First-principles data

formula	space group	case	theory	remark	result
Ba2CdSe3	Pnma	-	hybrid DFT (HSE06)	-	calculated Eg 2.59 eV
lithium magnesium orthosilicate	Pc, #7	-	r²SCAN+rVV10	-	magnetic moment 0.00 μ_B/atom
ordered ZnSiSb0.5P1.5	C2, #5	-	DFT (r2SCAN)	-	E_form -0.26 eV atom⁻¹
Zr7TaN8	Fm-3m	neutral N vacancy, N-rich	DFT (r2SCAN)	-	formation enthalpy 3.16 eV
LiPN2(100) surface	I-42d, #122	-	DFT (r2SCAN)	-	E_surf 2.34 J m⁻²
Cu3VS4	P-43m, #215	Ni(Cu) defect	the study of a defect (r²SCAN, against HSE06's band edges)	-	defect formation energy at mid-gap under the most favorable growth conditions 0.16 eV
Sr24Hf3VO32	P4/mmm, #123	-	HSEsol	-	volume 16.6 Å³ per atom
Pd8Si2P	C2/m	(201) surface	RPBE	on (201), next to Pd	dissociative adsorption barrier of gas-phase H2O (RPBE) 1.25 eV; ΔE‡(H2O* dissociation, RPBE) 1.43 eV; transition-state energy ETS for dissociative adsorption of H2O with the RPBE functional 1.252 eV; dissociative chemisorption energy of H2O with fragments on neighbouring sites at the RPBE level 0.73 eV
Cu4ZnAl5	P-3m1	(01-13) surface	DFT (r2SCAN)	-	E_surf 1.24 J m⁻²
boron monoselenide	R-3m, #166	-	DD-RSH-CAM with spin-orbit coupling	-	calculated Eg 3.28 eV
LiScS2	R-3m, #166	-	r²SCAN+rVV10	-	hydrogenic donor ionization energy ED 36.8 meV; effective donor Bohr radius aD 10.4 Å; static dielectric constant for point-charge screening 18.1
Sc9Tl3C2	P-3m1	-	r²SCAN+rVV10	-	modulus of rigidity (G) 65 GPa; elastic modulus 156 GPa
thorium oxide telluride	P4/nmm, #129	-	DFT (r2SCAN)	another defect is cheaper	formation energy of the most stable exchange antisite pair 8.10 eV
Rb5NdO4	Pmmn, #59	-	DFT (r2SCAN)	-	calculated density 4.05 g/cm3; energy relative to competing phases 8 meV per atom
BaPtSi2	Pmmn, #59	C(i) defect	DFT (r2SCAN)	-	interstitial carbon binding energy -2.66 eV; excess volume of the cell with one added C atom over the pristine cell 14.5 Å^3; change in total magnetization of the cell upon insertion of one C atom 0.00 μB
Pr2C2S	C2/m	-	r²SCAN+rVV10	-	volume 19.5 Å³ per atom